Calculated properties

formula  space group  system  method  remark  ΔEB(P 2p) relative to the perfect crystal [eV]  initial-state contribution to the P 2p core-level shift relative to the perfect crystal [eV]  final-state term of the P 2p CLS (referenced to the defect-free bulk) [eV]
zinc blende InP  F-43m, no. 216  Be–Mg defect pair (Be(In)–Mg(In)), charge 0, atom: P with 1 Be at 2.21 Å, 1 P at 2.26 Å and 2 In at 2.62 Å, 2.2 Å from the defect  r2SCAN ΔSCF  such values missed their lab check, which had only other elements; one k-point can split like atoms by about 0.3 eV  0.46  0.39  0.07